With DFT (r2SCAN), we obtain for LiCa2RuO6 (P21/c) a resistivity times mean free path along worst axis of 52.2 ×10⁻¹⁶ Ω m² and a spin polarisation of current of 100 %.

Calculations on Sc4Ru5Ga (P4/mmm) with DFT (r2SCAN) yield a resistivity times mean free path along worst axis of 13.8 ×10⁻¹⁶ Ω m².

With DFT (r2SCAN), we obtain for intermetallic ZrZn2 (P63/mmc) a resistivity times mean free path along worst axis of 53.8 ×10⁻¹⁶ Ω m².

Calculations on intermetallic NiPtBi6 (C2/m) with r2SCAN+rVV10 yield a resistivity times mean free path along worst axis of 23.6 ×10⁻¹⁶ Ω m².

Calculations on Ni8Ir2Ge (nickel iridium germanide) (C2/m) with DFT (r2SCAN) yield a resistivity times mean free path along worst axis of 16.2 ×10⁻¹⁶ Ω m² and a spin polarisation of current of 33 %.

With DFT (r2SCAN), we obtain for Ca2Cu3Si5 (Ibam) a resistivity times mean free path along worst axis of 106 ×10⁻¹⁶ Ω m².

With DFT (r2SCAN), we obtain for ScPtSi (scandium platinum silicide) (Pnma) a resistivity times mean free path along worst axis of 32.7 ×10⁻¹⁶ Ω m².

Calculations on Y2FeIr4Ge3 (yttrium iron iridium germanide) (P-4m2) with DFT (r2SCAN) yield a resistivity times mean free path along worst axis of 47.3 ×10⁻¹⁶ Ω m².